Computed values

Within HSE03, CaMgZn$_{2}$In (I$\bar{4}$m2, #119) (on the lattice of CaMgZn2Al) (remark: without LO-TO splitting) is found to have a maximum zone-center phonon frequency (no LO-TO splitting) of 251 cm-1.